Computed values

At the r²SCAN+U+rVV10 level, rubidium copper manganese chloride (RbCuMnCl5) (space group C2/c) shows an E_hull of 60 meV atom⁻¹ and a density ρ of 3.12 g cm⁻³.